First-principles data

Formula & Space group & Case & Method & Remark & Enthalpy of formation [eV/atom] & experiment \\
\hline
orthorhombic Al$_{3}$P$_{2}$As & C222$_{1}$ & - & PET-MAD-S 1.6 (machine-learned potential) & - & -0.69 & - \\
monoclinic TaNbO$_{5}$ & P2/m & - & r²SCAN & - & -3.00 & - \\
orthorhombic AuZnGa$_{4}$ & Pmn2$_{1}$ & - & PET-OMat-S (machine-learned potential) & - & -0.07 & - \\
hexagonal Sr$_{2}$Ag$_{2}$CTe & P-6m2 & - & PBEsol & - & 0.03 & - \\
FeAgGa2 & Amm2 & - & MACE-MPA-0 (machine-learned potential) & - & 0.08 & - \\
trigonal ordered SnBr$_{0.5}$I$_{1.5}$ & P3m1 & - & BLYP+D3 & - & -1.01 & - \\
cubic TaRuZn$_{2}$ & Fm-3m & - & MACE-MPA-0 (machine-learned potential) & - & 0.10 & - \\
21R-SiC & R3m & - & PBEsol & - & -0.27 & SiC (3C, F-43m): formation enthalpy = -62.7 kJ/mol (298 K) \\
rhombohedral HfSn$_{3}$Te$_{8}$ & R-3m & - & MACE-MPA-0 (machine-learned potential) & - & -0.32 & - \\
hexagonal FeAs & P6$_{3}$/mmc & starting from the P63/mmc structure & WC & doubtful: it includes the strain energy of another functional's geometry & -0.15 & FeAs (westerveldite, Pnma): formation enthalpy = -0.2255 eV/atom (298.15 K) \\
orthorhombic NaCr$_{4}$Bi$_{12}$ & Immm & - & PBE & - & 0.18 & - \\
hexagonal ordered Ta$_{0.4}$Nb$_{0.6}$P & P-6m2 & - & PBEsol & - & -1.07 & - \\
Y4P2Te3 & P-43m & - & r²SCAN & - & -1.02 & - \\
tetragonal ThRu$_{2}$Sn$_{2}$ & I4/mmm & - & PET-OMat-S (machine-learned potential) & - & -0.27 & - \\
CsCl-type PdMg & Pm-3m & - & r2SCAN+SOC & doubtful: it includes the strain energy of another functional's geometry & -0.73 & - \\
tetragonal TiNiSi$_{2}$ & P4/mmm & - & PBE & doubtful: it includes the strain energy of another functional's geometry & -0.47 & - \\